Computed values

formula	symmetry	system	method	remark	result
Bi3InS6	Cmc21, orthorhombic	Se_{S} (site 1 of 4), substitution level 1/24	SevenNet-l3i5 (machine-learned potential)	-	ΔE_sub 0.1 eV
Ba3Pd2Ge4(110) surface	C2/m, monoclinic	t_film = 11.9 Å	HSE12s	-	DOS near EF (about ±0.2 eV) 0.539 states/eV per atom
Sc8ZrN6	R-3, rhombohedral	neutral Va_{Sc} (6-fold site), supercell size: 30 atoms, reference: pure elements	HSE06 hybrid DFT	doubtful: it includes the strain energy of another functional's geometry	E_form 4.0 eV
AgCuAl2S4(100) surface	I-42m, tetragonal	t_film = 13.3 Å	r2SCAN meta-GGA	-	CBM depth below vacuum 5.0 eV
Ni2AgSn4	R-3m, rhombohedral	Pt_{Ni}, substitution level 1/8	PET-OMat-S (machine-learned potential)	-	ΔE_sub -0.7 eV
ScAgCrWO8	I-4m2, tetragonal	-	DFT (PBEsol)	-	average volume per atom 13 Å^3/atom
ZnIrF6	R-3, rhombohedral	Sb_{Ir}, substitution level 1/4	HSE06 hybrid DFT	-	theoretical largest gap near EF 1.677 eV; theoretical electronic gap between occupied and empty levels 0.047 eV; net spin magnetization integrated over the cell 2 μB; largest local magnetic moment (spin contribution) 0.518 μB
LiFeO3	P1	neutral Li vacancy (site 2 of 2), 30-atom cell	PBEsol+DMFT	not the ground state	largest long-lived d-shell local moment in the paramagnetic state 2.736 μB; max. instantaneous d moment 3.023 μB
CoNiGe4	Fmmm, orthorhombic	Sn_{Ge}, substitution level 1/16	r2SCAN meta-GGA	-	DOS near EF (about ±0.4 eV) 0.376 states/eV per atom
Ba2InO3Cl(100) surface	P4/nmm, tetragonal	t_film = 6.3 Å	HSE06 hybrid DFT	-	surface energy 0.7 J m-2
Al3In3Ga2P2As6	Cm, monoclinic	-	DFT (PBEsol)	-	average electron effective mass 0.06 m0
K2PbSnGeSe4	Cm	-	B3PW91	-	theoretical energy band gap 1.7 eV
CuAlSnSe4	Imma, orthorhombic	neutral Va_{Se} (next to 2 Al, 1 Cu and 1 Sn), supercell size: 28 atoms, reference: pure elements	r2SCAN meta-GGA	-	E_form 2.2 eV
Zr3W3Al2C4	P-3m1, trigonal	neutral Al_{C} (site 1 of 2), supercell size: 48 atoms, reference: pure elements	r2SCAN meta-GGA	-	E_form 5.3 eV
La2PtGa	P21/m, monoclinic	neutral N_{i}, supercell of 32 atoms	HSE06 hybrid DFT	-	DOS near EF (about ±0.4 eV) 0.696 states/eV per atom
TiVO4(110) surface	Pmma, orthorhombic	t_film = 5.3 Å	DFT (PBEsol)	-	WF 4.8 eV
In5NP4	Cm, monoclinic	neutral In_{i}, supercell of 30 atoms	AM05	-	theoretical largest gap near EF 0.523 eV; theoretical electronic gap between occupied and empty levels 0.000 eV
TiNi2CuAl2	Amm2, orthorhombic	-	MACE-MPA-0 (machine-learned potential)	-	bulk modulus B0 145 GPa
Cd2Hg3STe4	Cm, monoclinic	-	HSE06 hybrid DFT	-	theoretical energy band gap 0.4 eV
Zr3PtRhPdAlIn2	Pm	-	r2SCAN meta-GGA	doubtful: the cell and its end members may not have kept one structure	enthalpy of mixing ΔH_mix from the Amm2 end members Zr3Rh2PdAlIn2 and Zr3Pt2PdAlIn2 -8.062 meV atom⁻¹
K2LiAg3V2O8	P-4, tetragonal	-	r2SCAN meta-GGA	doubtful: it relaxed to a cell whose proportions differ from the given one's by over 8%	directionally averaged hole effective mass (harmonic mean) 1.710 m0; enthalpy of mixing ΔH_mix from the I-42m end members KAg2VO4 and KLi2VO4 2.219 meV atom⁻¹
NiAuIn4(101) surface	P4/mmm, tetragonal	t_film = 14.6 Å	BEEF-vdW	-	WF 4.2 eV
InGaPAs(100) surface	Pmm2, orthorhombic	t_film = 10.1 Å	HISS	doubtful: it includes the strain energy of another functional's geometry	surface energy 0.7 J m-2
CaSn2Se3(010) surface	C2/m, monoclinic	t_film = 12.7 Å	r2SCAN meta-GGA	-	CBM depth below vacuum 4.3 eV